Simulation summary

Within DD-PBE0 on HSE06 geometries, Na at the Al position (NaAl) in α-alumina (charge +1, spin 3/2, about C3 symmetry, nucleus: Al with 6 O at 1.85 to 1.97 Å, 2.92 Å from the atom with the most spin, mean of 3 alike) (remark: the ground state is unsure; the isotropic part lacks core polarization) is found to have an isotropic component of the aluminum-27 hyperfine interaction of -2.38 MHz and a ²⁷Al dipolar hyperfine coupling b (A∥ = a_iso + 2b) of 0.27 MHz.
Sc at the Al position adjacent to Ca at the Al position (ScAl–CaAl) in aluminum nitride (charge 0, spin 1/2, about C1 symmetry, nucleus: Al with 4 N at 1.85 to 1.90 Å, 1.9 Å from the atom with the most spin) was studied in DD-PBE0 on HSE06 geometries (remark: the isotropic part lacks core polarization), where its isotropic component of the aluminum-27 hyperfine interaction equals -28.5 MHz and its ²⁷Al dipolar hyperfine coupling b (A∥ = a_iso + 2b) equals 0.89 MHz.